At the DFT (LDA) level, a neutral missing molybdenum atom in Ta$_{2}$MoAlN$_{2}$ in P2$_{1}$/m, monoclinic (supercell of 24 atoms) shows a density of states within about 0.4 eV of the Fermi level of 0.342 states/eV per atom.
According to r²SCAN+SOC, a neutral palladium antisite on the gallium site (4-fold site) in BaPtPd$_{2}$Ga$_{4}$ in R$\bar{3}$m, rhombohedral (supercell of 32 atoms) has a density of states within about 0.4 eV of the Fermi level of 0.355 states/eV per atom.
According to DFT-r2SCAN, Sc$_{4}$InC$_{2}$S in P$\bar{6}$m2, hexagonal has a density of states within about 0.4 eV of the Fermi level of 0.275 states/eV per atom.
At the DFT-PBEsol level, Cu substituting for Au in Zr2PdAu in P4/mmm (1 in 8) shows a density of states within about 0.4 eV of the Fermi level of 0.973 states/eV per atom.
According to DFT-HSE06, zirconium substituting for hafnium in ordered Hf$_{0.5}$Ti$_{0.5}$NiGe$_{2}$ in P4mm, tetragonal (1 out of 4) has a density of states within about 0.4 eV of the Fermi level of 0.447 states/eV per atom.
At the PBEsol+SOC level, lanthanum substituting for cerium in cubic Laves phase CePt$_{2}$ (x_La = 25%) shows a density of states within about 0.4 eV of the Fermi level of 2.117 states/eV per atom, a net spin moment of the cell of 1.444 μB, a largest spin moment on one atom of 0.497 μB and a largest orbital moment on one atom, in size of 0.358 μB.
According to DFT-HSE06, Lu substituting for Zr (6-fold site) in hexagonal ZrO in P-62m (1 in 18) has a density of states within about 0.4 eV of the Fermi level of 0.109 states/eV per atom.
At the vdW-DF2 level, As substituting for Si (site 2 of 3) in La2TiIr3Si4 in C222 (1 in 12) shows a density of states within about 0.4 eV of the Fermi level of 0.695 states/eV per atom.
According to DFT-PBEsol, ScRhCu$_{2}$ in P4/mmm, tetragonal has a density of states within about 0.4 eV of the Fermi level of 0.212 states/eV per atom.
At the r²SCAN+D3(BJ)-ATM level, molybdenum substituting for tantalum in TaPt$_{9}$Cu$_{2}$ in P4/mmm, tetragonal (1 out of 4) shows a density of states within about 0.4 eV of the Fermi level of 0.836 states/eV per atom.
At the HISS level, silicon substituting for germanium in PuGe$_{3}$ in Pm$\bar{3}$m, cubic (x_Si = 8.33%) (remark: not the ground state; doubtful: the cells may be in different spin or electronic states, so their differences needn't come from the stated change) shows a density of states within about 0.4 eV of the Fermi level of 0.425 states/eV per atom, a spin polarisation near the Fermi level of 10.32 %, a net spin moment of the cell of 19.91 μB and a largest spin moment on one atom of 4.718 μB.
At the DFT-HSE06 level, a neutral Rh vacancy in RuRh3 in Pm-3m (32-atom cell) shows a density of states within about 0.4 eV of the Fermi level of 0.942 states/eV per atom.
At the DFT-PBEsol level, a neutral missing nickel atom in PdNiZn$_{5}$ in P4/mmm, tetragonal (supercell of 28 atoms) shows a density of states within about 0.4 eV of the Fermi level of 0.361 states/eV per atom.
According to DFT-HSE06, a neutral missing ruthenium atom in Nb$_{3}$Ru in Pm$\bar{3}$n, cubic (supercell of 32 atoms) has a density of states within about 0.4 eV of the Fermi level of 0.613 states/eV per atom.
According to DFT-r2SCAN, BaSrCaFeO$_{6}$ in F$\bar{4}$3m, cubic has a density of states within about 0.4 eV of the Fermi level of 0.372 states/eV per atom, a spin polarisation near the Fermi level of -85.76 % and a largest spin moment on one atom of 2.395 μB.
At the DFT-r2SCAN level, ScIrGa in Pnma, orthorhombic shows a density of states within about 0.4 eV of the Fermi level of 0.502 states/eV per atom.
At the r²SCAN+rVV10 level, TiCuAl in P-6m2 shows a density of states within about 0.4 eV of the Fermi level of 0.706 states/eV per atom.
At the DFT-PBEsol level, ordered LaAs$_{0.2}$P$_{0.6}$Sb$_{0.2}$ in Cm, monoclinic shows a density of states within about 0.4 eV of the Fermi level of 0.227 states/eV per atom and an energy of mixing from La5P4Sb and La5As4Sb in the C2/m structure of 1.793 meV/atom.
At the HSE12s+SOC level, Sr$_{2}$CaCu$_{3}$O$_{6}$ in C2/m, monoclinic shows a density of states within about 0.4 eV of the Fermi level of 0.148 states/eV per atom and an energy of mixing from SrCuO2 and CaCuO2 in the P4/mmm structure of 8.401 meV/atom.
At the HSEsol level, a neutral Zr vacancy in Zr4NiCu in P4/mcc (24-atom cell) shows a density of states within about 0.4 eV of the Fermi level of 0.821 states/eV per atom.
According to DFT-PBEsol, O replacing N in Mg3AuN in Pm-3m (1 in 8) has a density of states within about 0.4 eV of the Fermi level of 0.306 states/eV per atom.
According to DFT-r2SCAN, chlorine substituting for oxygen in La$_{5}$Si$_{3}$O in P6$_{3}$/mcm, hexagonal (1 out of 4) has a density of states within about 0.4 eV of the Fermi level of 0.600 states/eV per atom.
At the DFT-PBEsol level, gold substituting for platinum (next to 5 Pt, 8 Sc and 1 Zn) in Sc$_{5}$Pt$_{4}$Zn in P4/mmm, tetragonal (1 out of 16) shows a density of states within about 0.4 eV of the Fermi level of 0.647 states/eV per atom.
At the DFT-r2SCAN level, ordered Hf$_{2}$Al$_{0.75}$Ga$_{0.25}$N in R$\bar{3}$m, rhombohedral shows a density of states within about 0.4 eV of the Fermi level of 0.322 states/eV per atom and an energy of mixing from Hf2GaN and Hf2AlN in the R-3m structure of 3.685 meV/atom.
At the DFT-r2SCAN level, Sc2Mn3Cd4 in Fmmm shows a density of states within about 0.4 eV of the Fermi level of 0.715 states/eV per atom, a spin polarisation near the Fermi level of -37.59 % and a largest spin moment on one atom of 3.856 μB.
According to DFT-PBEsol, Ga substituting for B (site 1 of 3) in NbW2MoB4 in Amm2 (1 in 12) has a density of states within about 0.4 eV of the Fermi level of 0.391 states/eV per atom.
According to DFT-PBEsol, a neutral Co vacancy (site 2 of 2) in TaCo6Al in P-6m2 (24-atom cell) has a density of states within about 0.4 eV of the Fermi level of 1.265 states/eV per atom, a spin polarisation near the Fermi level of -44.29 %, a net spin moment of the cell of 14.67 μB and a largest spin moment on one atom of 1.226 μB.
At the DFT-HSE06 level, a neutral Zn-on-Zr antisite in ZrZn3 in P63/mmc (24-atom cell) shows a density of states within about 0.4 eV of the Fermi level of 0.367 states/eV per atom.
According to DFT-r2SCAN, yttrium substituting for titanium in TiN (1 out of 16) has a density of states within about 0.4 eV of the Fermi level of 0.385 states/eV per atom.
At the DFT-r2SCAN level, indium substituting for aluminum (next to 4 Al and 8 Ta) in Ta$_{5}$Al$_{3}$ in Cmmm, orthorhombic (1 out of 12) shows a density of states within about 0.4 eV of the Fermi level of 0.554 states/eV per atom.
At the optB88-vdW level, HfTiP in P31m, trigonal shows a density of states within about 0.4 eV of the Fermi level of 0.841 states/eV per atom.
At the DFT-r2SCAN level, a neutral In vacancy (next to 6 As) in In4PAs3 in R-3m (32-atom cell) shows a density of states within about 0.4 eV of the Fermi level of 0.505 states/eV per atom.